First-principles data

Sn3CGe2 (space group I-4m2) by HSE06 => Θ<sub>D</sub> (elastic) 308.8 K
AlBP<sub>2</sub> (space group P-4m2), -1% [110] uniaxial strain by PBEsol on HSE06 bands + spin-orbit coupling (remark: doubtful) => μ<sub>e</sub> along the stress axis at 300 K 353.5 cm²/(V s), average hole mobility perpendicular to the stress at 300 K 581.9 cm²/(V s)